{"compound": "CdSnP2 chalcopyrite", "system": "Mg_Sn defect, 1 in 8", "method": "HSE06", "remark": "doubtful: it includes the strain energy of another functional's geometry", "substitutional energy [eV]": 1.3}
{"compound": "FePtPdNi5", "space_group": "Pmmm, no. 47", "method": "r2SCAN+rVV10", "D(E) averaged from about 0.4 eV below to about 0.4 eV above EF [states/eV per atom]": 0.878, "degree of spin polarisation around EF [%]": -64.96, "max. atomic spin moment ms [μB]": 3.261}
{"compound": "SrRhGa", "space_group": "P4/nmm, no. 129", "system": "(101) facet, 11.2 Å film", "method": "HSE06", "D(E) averaged from about 0.2 eV below to about 0.2 eV above EF [states/eV per atom]": 0.628}
{"compound": "ZrAuGa", "space_group": "Pnma, no. 62", "system": "(110) facet, 3.4 Å film", "method": "SevenNet-0 (machine-learned potential)", "surface energy [J/m2]": 1.4}
{"compound": "InTe", "space_group": "R-3m", "system": "sheet, 3 layers", "method": "r2SCAN+D4+SOC", "remark": "doubtful", "electron effective mass m* [m_e]": 0.31}
{"compound": "Sn3Ge5Se3Te5", "space_group": "Pm, no. 6", "method": "r2SCAN", "cell parameter a [Å]": 9.070, "b [Å]": 4.186, "lattice constant c [Å]": 12.35}
{"compound": "SiN2", "space_group": "Pa-3", "system": "Au substituting for Si, 1 in 8", "method": "BLYP", "remark": "doubtful: it includes the strain energy of another functional's geometry", "substitutional energy [eV]": 7.8}
{"compound": "perovskite LaYO3", "system": "Lu_Y defect, 1 in 8", "method": "PET-OMat-S (machine-learned potential)", "substitutional energy [eV]": -0.3}
{"compound": "Sc4N2Se3", "space_group": "C2/m, no. 12", "method": "LDA", "computed lowest direct band-gap energy E_dir [eV]": 1.308}
{"compound": "Li4ScIn3Te8", "space_group": "C2/m, no. 12", "method": "HSE06", "V/N [Å3/atom]": 27}
{"compound": "ZrNb3N4", "space_group": "P-6m2, no. 187", "system": "V_Nb^{0} defect (site 1 of 2), 32-atom cell", "method": "r2SCAN+SOC", "D(E) averaged from about 0.4 eV below to about 0.4 eV above EF [states/eV per atom]": 0.293}
{"compound": "Mn4GeS8", "space_group": "F-43m, no. 216", "system": "(001) facet, 4.6 Å film", "method": "r2SCAN", "D(E) averaged from about 0.2 eV below to about 0.2 eV above EF [states/eV per atom]": 0.329, "degree of spin polarisation around EF [%]": 87.12, "max. atomic spin moment ms [μB]": 3.855}